According to HSE06 (relaxed in HSE06), an O vacancy in amorphous InGaZnO4 of low density (5.24 g/cm³) (168-atom sample no. 2, Fermi level at the conduction band minimum, against ½O2) (remark: a learned potential made the glass; not checked against measurements) has a formation energy at the most stable site (charge +2) of 2.31 eV and a formation energy at the most stable site (charge 0) of 2.03 eV.